DFT results

compound  space group  system  theory  remark  result
Ga2AlSb3  Imm2  at 1.5 GPa  PBE  -  calculated minimum direct band gap 0.395 eV
YMn6Sn6  P6/mmm  -  optB88-vdW  doubtful: the average over energy may be far from the value at the Fermi level itself, and can even change the other way  DOS within ~0.4 eV of E_F 0.584 states/eV per atom; spin polarization ratio near the Fermi energy -9.27 %
NbWO4  Cmmm  +1% (001) biaxial strain  PBE  -  lowest optical phonon frequency at Γ (imaginary shown as negative) 144.6 1/cm
GeSi3O8  C2/m  -  PBEsol  -  hole eff. mass (directional harmonic avg.) 1.282 m_0; Voigt–Reuss–Hill shear modulus 186.6 GPa; E_Hill 456.8 GPa; Hill-averaged Poisson ratio 0.224; v_L (polycrystal) 10.46 km/s
LaAl6  Pm-3m  -  LDA  -  lowest optical phonon frequency at Γ (imaginary shown as negative) -103.2 1/cm
IrPdGe2  P21  -  PBE  -  formation energy per atom -0.23 eV/atom
rhombohedral vanadium(III) oxide  -  at 15 GPa  PBEsol  -  total magnetic moment per atom 0.42 μB per atom
Li5AgCl6  P-3m1  uniaxial strain ∥ [1-100]: -1.5%  HSE06@PBE  -  calculated band-gap energy 4.98 eV
TaWC2  R-3m  -  PBEsol  -  DOS within ~0.2 eV of E_F 0.379 states/eV per atom; mean Fermi velocity ⟨v_F⟩ 7.460 10⁵ m/s
WZr4C5  R-3m  -  PBE  -  DOS within ~0.2 eV of E_F 0.236 states/eV per atom
MgAgAs-type ErNiSb  -  -0.75% (001) biaxial strain  r2SCAN  -  total magnetic moment per atom 1.00 μB per atom
LiZrNbAg  Pmm2  -1% (100) biaxial strain  PBEsol+D3(BJ)-ATM  -  DOS within ~0.2 eV of E_F 0.824 states/eV per atom; average in-plane stress (tensile positive) -2.041 GPa